Calculated properties

MnHfSb2 [P-3m1]
functional: r²SCAN
bulk modulus: 67 GPa

Ta5Rh [Cmmm]
functional: GGA-PBEsol
bulk modulus: 227 GPa